First-principles data

When the band of the rock of CH3 bonded to Si (mixed with the antisymmetric Si-C stretch of CH3 bonded to Si; the 4th highest in wavenumber of 4 such; one mode per cell) at the reacting site after the step N-H* + SiMe3(NMe2) → N-SiMe2(NMe2)* + CH4 on β-Si3N4(0001) with surface densities of 6.0 nm⁻² for NH2 and 6.0 nm⁻² for NH (1.5 nm² supercell) is calculated with PBEsol (remark: not checked against measurements; the product may have lower forms), the infrared intensity (per cell, field normal to the surface) is 0.0 km/mol.

When the band of the antisymmetric deformation of SiH3 bonded to Si (2 modes per cell) at the reacting site after the step SiH3Cl(g) → SiH3* + Cl* (at two bonded surface atoms (bare Si and bare Si)) on otherwise H-passivated (110) surface of Si (1.3 nm² supercell) is calculated with PBEsol (remark: not checked against measurements; the product may have lower forms), the infrared intensity (per cell, field normal to the surface) is 2.1 km/mol.

When the band of the bend of CH bonded to two C (mixed with the C-C stretch of CH bonded to two C; the highest in wavenumber of 7 such; one mode per cell) at the reacting site after the step O-H* + Hf(MeCp)2Me(OMe) → O-Hf(MeCp)2(OMe)* + CH4 on hydroxyl-covered (0001) face of alpha-Al2O3 with 15.3 bridged OH groups/nm² (1.4 nm² supercell) is calculated with PBEsol (remark: not checked against measurements; the product may have lower forms; rough, from few k-points), the infrared intensity (per cell, summed over both in-plane directions) is 9.4 km/mol.

We ran PBEsol on the band of the O-H stretch of hydrogen-bonded OH bonded to Si (the higher in wavenumber of 2 such; one mode per cell) at the reacting site after the step O-SiH3* + H2O → O-SiH2(OH)* + H2 (earlier: SiH3(NiPr2) binds at O-H and loses NiPr2 as HNiPr2) on α-cristobalite SiO2(101) with 4.9 single silanols per nm² (1.6 nm² cell) (remark: not checked against measurements; the product may have lower forms; rough, from few k-points) and found that its infrared intensity (per cell, summed over both in-plane directions) is 620 km/mol.

We ran rev-vdW-DF2 on the band of the twist of CH2 bonded to C and S (mixed with the rock of CH3 bonded to C; wag of CH2 bonded to C and S; one mode per cell) at the reacting site after the step OH* + EtSH → SEt* + H2O on hydroxylated m-HfO2(-111) (2.3 terminal OH and 2.3 μ-OH per nm²) (1.3 nm² supercell) (remark: not checked against measurements; the product may have lower forms) and found that its infrared intensity (per cell, field normal to the surface) is 0.8 km/mol.

When the band of the Ge-Cl stretch of Cl bonded to Ge (one mode per cell) at the reacting site after the step Ge-H* + HfCl4 → Ge-Cl* + HfHCl3 on 2×1-reconstructed (100) face of germanium with one hydrogen atom chemisorbed on every dimer atom (1.3 nm² supercell) is calculated with PBEsol (remark: not checked against measurements; the product may have lower forms), the infrared intensity (per cell, field normal to the surface) is 16 km/mol.